First-principles data

With SevenNet-0+D3(BJ) (machine-learned potential), we obtain for a vanadium-for-Sn substitution in trigonal TiSnS4 (space group #156) (substitution level 1/4) a substitutional energy of -1.34 eV. With HSE03, we obtain for a P-for-Si substitution (site 4 of 7) in trigonal Ge5Si7 (space group #156) (substitution level 1/21) a theoretical largest Eg near the Fermi energy of 0.504 eV. Calculations on orthorhombic CsSi (space group #63) with AM05 yield an average DOS within approximately ±0.2 eV of the Fermi level of 0.580 states/eV per atom and an average Fermi velocity of 3.275 10⁵ m/s. Calculations on a neutral P vacancy in Rh2P (space group Fm-3m) (24-atom cell) with PBEsol yield an average outward displacement of the defect's nearest neighbors of 0.007 Å and a maximum host-atom displacement Δr_max of 0.120 Å. Calculations on the (11-20) rhombohedral RuCuAl4 surface (space group #166) (film 6.1 angstroms in thickness) with PBEsol yield an E_vac − EF of 4.41 eV. With PBEsol, we obtain for trigonal Cs3SrPb2Cl9 (space group #164) a mean atomic volume of 35.5 Å³/atom. Calculations on the (11-20) hexagonal ZrNbN2 surface (space group #187) (film 4.6 angstroms in thickness) with PBE yield a surface energy γ of 2.28 J/m2. With PBE, we obtain for Cr substituting for Mn (site 1 of 2) in Mn4Al11 (space group P-1) (1 in 8) a unit-cell parameter a of 5.021 Å, a lattice parameter b of 5.067 Å, a c lattice constant of 8.802 Å, an average distance from the dopant site to its 10 nearest neighbors of 2.632 Å and a change in cell volume per atom of 0.709 %.